DFT results

GGA-PBE predicts that PdTeSe [P21/c] has a calculated energy gap of 0.00 eV.

PBE+U+D3(BJ) predicts that trigonal CuZnO2 [P3m1] has a DOS near E_F (about ±0.2 eV) of 0.555 states/eV per atom and a ⟨v_F⟩ of 2.587 10⁵ m/s.

GGA-PBE gives W2MoGeSi5 [Cm] (-3% uniaxial strain along [001]) a mean atomic volume of 13.7 A^3/atom.

GGA-PBEsol predicts that orthorhombic Au2PbP2 [Cmcm] (-1.5% biaxial strain in the (001) plane) has a calculated energy gap of 0.00 eV.

GGA-PBE gives hexagonal MgTiNi [P6222] a magnetization M of 0.32 μB per atom.

r²SCAN predicts that hexagonal YAgGe [P-62m] (-3% uniaxial strain along [11-20], other dimensions held) (remark: doubtful: the k-mesh, or the interpolation on it, may be too coarse) has a DOS near E_F (about ±0.2 eV) of 0.105 states/eV per atom.

r²SCAN predicts that MgZn3O4 [Cc] (-3% biaxial strain in the (001) plane) has a m_e* of 0.25 m₀.

PET-OMAD-S+D3(BJ) (machine-learned potential) gives ZrRuN2 [R-3m] (-1% biaxial strain in the (0001) plane) a lowest Γ-point phonon frequency excluding acoustic modes (imaginary reported as negative) of 111.4 cm-1.